Computed values

Crystal, Symmetry, System, Theory, Remark, Result
GeSi2O6, #15, at 300 K, DFT-r2SCAN, -, κ_L along a in a single 100 nm grain 5.8 W m-1 K-1; b-axis κ_ph within one 100 nm crystallite 3.3 W m-1 K-1; grain-interior phonon thermal conductivity parallel to c at 100 nm grain size 5.5 W m-1 K-1
InNbSeS, P3m1, -, DFT-r2SCAN, -, universal elastic anisotropy index 3.5
Nd2Cu(SO4)2(TeO3)2, #2, at 300 K, DFT-r2SCAN, -, median mean free path Λ of thermal energy carriers 22 nm
FeRh6Cu, #123, -, r2SCAN with spin–orbit coupling, -, MCA constant -0.20 MJ/m³; magnetic anisotropy energy (MAE) -0.13 meV per magnetic atom
ordered Mg0.8Hg0.2S, #160, -, DFT-r2SCAN, -, vibrational free energy at 298 K -3 meV per atom
"amorphous Mg-La (46 at.% La, balance Mg)", -, -, DFT-r2SCAN, a learned potential made the glass, Young's modulus E 29.846 GPa
CdIn4P4Se, #160, "cadmium-site gadolinium, in the growth that favours it most", r2SCAN+rVV10 with HSE06 band edges, -, "formation energy (charge +1, Fermi level at VBM) 0.54 eV; formation energy (charge 0, Fermi level at VBM) 1.78 eV"
Mg3FePd12, #123, -, r2SCAN with spin–orbit coupling, -, orbital contribution to the Fe magnetic moment with spins oriented along the c axis 0.062 μ_B; orbital moment of Fe for a-axis magnetisation 0.058 μ_B
Na2PtSe2, #36, "vacancy on the selenium sublattice, site 4a at 0 0.05 0.26", DD-RSH-CAM, -, (0/+1) CTL above the VBM 0.75 eV; donor ionization energy (0/+1) 1.63 eV; acceptor ionization energy (-1/0) 1.97 eV; (-1/0) CTL below the CBM 0.41 eV; (-2/-1) CTL above the VBM 2.11 eV; (-2/-1) CTL below the CBM 0.27 eV
Mg2Ir6B, #225, 193Ir Mössbauer resonance, DFT-r2SCAN, -, quadrupole splitting ΔE_Q of Ir -2.86 mm/s; iridium electric field gradient (V_zz) -18.6 ×10²¹ V/m²; quadrupole asymmetry parameter for iridium 0.00
rhombohedral lanthanum aluminium oxide, -, magnesium–magnesium complex (Mg_Al–Mg_Al), DFT-HSE06, the host may rearrange around Mg_Al–Mg_Al(+2); a level of Mg_Al–Mg_Al may be missing; shallow levels aren't counted, highest stable charge state q_max 2 e
Mg6RhAu2, #164, 197Au Mössbauer resonance, DFT-r2SCAN, -, quadrupole splitting ΔE_Q of Au -0.25 mm/s; gold electric field gradient (V_zz) -2.38 ×10²¹ V/m²; quadrupole asymmetry parameter for gold 0.00